Computed values

formula & symmetry & system & functional & remark & electron effective mass m* [m₀] \\
\hline
Bi$_{2}$Ge$_{2}$S$_{2}$Te$_{3}$ & #160 & - & rev-vdW-DF2 & - & 0.21 \\
O$_{4}$TaY & #12 & - & DFT (PBEsol) & - & 1.06 \\
BaBr$_{2}$SrTe & #10 & - & r2SCAN+D3(BJ) & doubtful & 0.58 \\
AgRhSe2 & R3m & - & TASK & - & 0.23 \\
ZrTiBr8 & P2 & - & rVV10 & doubtful & 3.78 \\
ordered AlSiAs$_{0.25}$P$_{0.75}$ & #8 & - & r2SCAN+D3(BJ) & doubtful & 0.33 \\
BaGeTe2 & R-3m & - & DFT-LDA & doubtful & 0.18 \\
Ag2SiS3 & C2/c & - & DFT (PBEsol) & - & 0.19 \\
ordered Lu$_{2}$Te$_{1.5}$S$_{1.5}$ & #6 & - & DFT (r2SCAN) & - & 0.48 \\
ordered K$_{0.25}$Rb$_{0.75}$BrF & #38 & - & r2SCAN+D3(BJ)-ATM & - & 1.26 \\
GeO$_{4}$Zr & #109 & - & DFT-LDA & - & 0.38 \\
Ba$_{3}$HfO$_{9}$TiZr & #156 & - & DFT (r2SCAN) & - & 0.73 \\
BaGeSe$_{4}$Sr & #6 & - & DFT (PBEsol) & doubtful & 0.32 \\
AgAlO$_{4}$Zn$_{2}$ & #121 & - & DFT-LDA & doubtful: the gap is so narrow that the bands may be inverted & 0.22 \\
Al$_{2}$GaN$_{6}$Y$_{3}$ & #156 & - & DFT-LDA & - & 0.27 \\
NaPZn & #194 & - & DFT (PBEsol) & - & 0.13 \\
Ba$_{2}$NbO$_{6}$Tl & #87 & - & rVV10 & - & 0.32 \\
Fr2Na3Br5 & C2/m & - & r2SCAN+D3(BJ)-ATM & - & 0.34 \\
CdS$_{3}$Zn$_{2}$ & #119 & under biaxial strain of +1.5% in the (001) plane & DFT-LDA & - & 0.14 \\
MgHgS2 & Pmc21 & - & hybrid DFT (HSE06) & - & 0.20 \\
Au$_{2}$Cs$_{3}$I & #71 & - & DFT-LDA & - & 0.44 \\
CsLiO$_{4}$Se & #216 & - & WC & - & 0.71 \\
AlCdGaSSeTe$_{2}$ & #1 & - & DFT (PBEsol) & - & 0.18 \\
GaSiIO6 & P312 & - & DFT (r2SCAN) & - & 0.51 \\